Within PBEsol ΔSCF on r2SCAN+rVV10 geometries, an O atom (in C2H6GaO; bonded to H and Ga, and to Ga of the surface) of the adsorbed product of the step O-GaEt2* + H2O → O-GaEt(OH)* + C2H6 (earlier: GaEt3 binds at O-H and loses Et as C2H6) on amorphous InGaZnO4 surface with OH at an areal density of 6.9 nm⁻² (surface coverage 0.86 nm⁻²) (remark: its lab check passed, but had no case like this; one small patch, and a learned potential made the glass; the surface is metastable, as it has a lower form; the product may have lower forms) is found to have a core-level O 1s binding energy (from the vacuum level of the adsorbate-free surface, calibrated to one measured line) of 537.59 eV and a core-level O 1s binding-energy shift (relative to the substrate's own line) of 2.95 eV.
Within HSE06 on r2SCAN+rVV10 geometries, tetragonal (P42/nmc) HfO2 with Ba on 3.12% of the cation sites and compensating vacancies on 1.56% of the O sites (clamped to the polar phase's (111) plane at +1% biaxial strain, in its own lowest orientation, one quasi-random Hf31BaO63 cell) (remark: the same calculation in r2SCAN+rVV10 missed its lab check; the tetragonal cell is distorted, and is tetragonal only on average) is found to have an energy relative to the polar Pca21 film of 45.8 meV per formula unit.
Within r2SCAN+rVV10, COS on hydroxylated α-quartz SiO2(0001) with 9.7 geminal (Q2) silanols per nm² (molecular adsorption, coverage 0.70 nm⁻²) (remark: this method missed its lab check) is found to have an adsorption energy (negative if bound) of -0.26 eV.
As on O's site in monoclinic HfO2 (P21/c) (on the O site with 3 Hf neighbours at a mean 2.08 Å, net spin 0 μB at charge +5 and 1 μB at charge +4, in a metastable form at charge +4) was studied in DFT-HSE06 (remark: it has rearranged away from the named sites; one charge is never the lowest (negative U); the host also self-traps holes; such barriers missed their lab check, and real ones can be far lower), where its classical capture barrier from the configuration-coordinate curves (hole capture at charge +4) equals 0.05 eV.
Within rev-vdW-DF2, CH3CH2CHC/Ni(111) is found to have a net Bader charge on the adsorbate of -0.38 e, a work function change on adsorption (one adsorbate per 0.85 nm²) of -0.67 eV and a highest harmonic wavenumber of the adsorbate of 3014 cm-1.
Within RPBE//rev-vdW-DF2, the reaction AlH2Cl(a) → AlH2(a) + Cl(a) on Al-terminated γ-TiAl(110) (remark: this method puts whole depositions too far uphill; a bond is so stretched that an adsorbate may be little more than its pieces) is found to have a reaction energy (each species adsorbed separately) of 0.44 eV.
Within rev-vdW-DF2, the loss of one H atom from adsorbed CH3OH to the Ir(211) surface, leaving CH2OH* and H* is found to have a C-H distance in the transition state (breaking bond) of 1.39 Å, a magnitude of the transition state's imaginary frequency (rigid slab) of 735 cm-1, a net Bader charge on the adsorbate in the transition state of 0.08 e and a zero-point correction to the forward barrier of -0.14 eV.
The reaction N-AlMe2* + NH3 + NH3 → N-AlMe(NH2)* + CH4 + NH3 (co-reactant's ligand exchange; following N-H* + AlMe3 → N-AlMe2* + CH4; the grafted Al is bonded to one N and two NH2 of the surface) on β-Si3N4(0001) with 6.0 NH2 and 6.0 NH per nm² (1.50 nm² cell) was studied in HSE06-D3(BJ)//r2SCAN+rVV10 (remark: not checked against measurements; other bonds change too), where its reaction energy (from the separated reactants to the separated products) equals -0.40 eV, its reaction energy (from the separated reactants to the adsorbed products, before desorption) equals -0.96 eV and its desorption energy of both gaseous products equals 0.55 eV.